When a neutral Ti vacancy (4-fold site) in Ti4GaC2 (space group Cmcm) (42-atom cell, from the pure elements) is calculated with DFT-PBEsol, the ΔE_f is 6.7 eV.
We ran DFT-r2SCAN on a neutral missing Sb atom (VSb) in SrAu4Sb (space group F-43m) (24-atom cell, from the pure elements) and found that its ΔE_f is 0.0 eV.
We ran DFT-PBEsol on neutral C at an interstitial site (C_i) in Pt6AuIn (space group P4/mmm) (32-atom cell, from the pure elements) (remark: doubtful) and found that its ΔE_f is 1.5 eV.
When the neutral P self-interstitial (P_i) in Ca3BPO3 (space group P63/mmc) (48-atom cell, from the pure elements) is calculated with MACE-MPA-0 (machine-learned potential), the ΔE_f is 0.7 eV.